(101) CuAl2-type NiTa2 surface, 5.7-Å-thick slab by PBE -> mean distance to the nearest neighbour 2.539 Å, distance between the film's outermost nuclei 4.132 Å, shortest distance between two atoms 2.470 Å
AsGa3PSb (P3m1), tellurium-for-antimony substitution, 1-in-4 replacement by PBE+D3(BJ) (remark: doubtful: it includes the strain energy of another functional's geometry) -> substitution energy 0.05 eV
Bi2Sb4Se3Te6 (C2/m), 2D sheet, 1L by r2SCAN+D4 -> electron affinity 4.23 eV
MoW5 intermetallic (Cmmm), (010) facet, 20.2-Å-thick slab by LDA -> density of states within about 0.2 eV of the Fermi level 0.594 states/eV per atom
AgAl3 intermetallic (P2/c), (001) facet, 12.1-Å-thick slab by PET-OMAD-S (machine-learned potential) -> surface energy 0.83 J/m²
gallium aluminum arsenide Ga2AlAs3 (Cm) by PBE -> lattice constant a 7.047 Å, lattice constant b 12.21 Å, lattice constant c 4.071 Å
C40 CrSi2 (P6222), neutral silicon-on-chromium antisite, 27-site supercell by vdW-DF -> computed gap between filled and empty levels 0.000 eV
SSe2Sn4Te (Pm), 2D sheet, 1L by rev-vdW-DF2 -> electron affinity 3.67 eV
In3AsSb2 (Imm2) by PBEsol -> lattice constant a 4.500 Å, lattice constant b 13.49 Å, lattice constant c 6.343 Å, density 5.717 g/cm³, mean distance to the nearest neighbour 2.695 Å, shortest distance between two atoms 2.634 Å
rock-salt PbS, neutral lead vacancy, 32-site supercell, μ_Pb at the Pb-rich limit by r2SCAN+rVV10 (remark: doubtful: it includes the strain energy of another functional's geometry) -> defect formation energy 2.68 eV
BaSnS2 (P21/c), (010) surface, 18.1 Å film by PET-OMat-S (machine-learned potential) -> surface energy 0.17 J/m²
wurtzite GaAs (P63mc), (11-20) surface, 12.0 Å film by PBE (remark: doubtful: it includes the strain energy of another functional's geometry) -> surface energy 0.48 J/m² [observed: GaAs (F-43m): surface energy = 0.87 J/m² ((110) face, fracture energy, fracture experiments)]
cuprite (Cu2O), (111) facet, 9.7-Å-thick slab by PBE+U -> surface energy 0.83 J/m²
GePt6Si7Ti2 (P1), distant dopant pair by PET-OMat-S (machine-learned potential) -> interaction energy of the pair (negative for attraction) -0.034 eV
GaAlN2, (110) film, about 10 Å thick ({100} on the underlying cubic axes) by PBEsol -> lattice constant a 4.141 Å, lattice constant b 4.145 Å, mean distance to the nearest neighbour 2.047 Å, height between the outermost atoms 8.427 Å
scheelite GeHfO4, aluminum-for-germanium substitution, 1-in-4 replacement by SevenNet-l3i5 (machine-learned potential) -> substitution energy -1.66 eV
magnesium tin oxide MgSn2O5 (Cmcm) by PBE (remark: doubtful: it includes the strain energy of another functional's geometry) -> energy of formation -1.73 eV per atom
Mg6SSeTe4 (C2/m) by PET-MAD-S 1.6 (machine-learned potential) (remark: doubtful: the cell and its end members may not have kept one structure) -> energy of mixing from Mg3SeTe2 and Mg3STe2 in the Immm structure 0.740 meV/atom
(100) GePd2Si surface (Pmn21), 5.2-Å-thick slab by WC (remark: doubtful: it includes the strain energy of another functional's geometry) -> surface energy 1.46 J/m²
β-OPb, 2D sheet, 2-layer slab by rVV10 -> cleavage energy 0.44 J/m²
C2NbSi (R3m), arsenic-for-carbon substitution (3-fold site), 1-in-14 replacement by PBE -> lattice constant a 3.248 Å, lattice constant c 16.96 Å, mean distance from the doped site to its 3 nearest neighbours 2.355 Å, change in volume per atom 4.114 %
Sb4Se3Te3 (Pm), 2D sheet, 2-layer slab by PBE+D3(BJ) -> hole mass (harmonic mean over directions) 0.255 m_e
(11-20) C2SiV surface (R3m), 7.7-Å-thick slab by PET-OMAD-S (machine-learned potential) -> surface energy 2.33 J/m²
GeMg4O8Si (P3m1), neutral silicon-on-magnesium antisite (site 2 of 2), relative to the pure elements, supercell of 28 atoms by MACE-MPA-0 (machine-learned potential) -> defect formation energy 4.62 eV